Q: What does rVV10 give for Ti3Se5Te (space group P3m1)?
A: The volume per atom is 23.4 A^3/atom.

Task: estimate the HSE result for hexagonal Sc2Y (space group P6/mmm, No. 191).
Answer: volume per atom 27.7 A^3/atom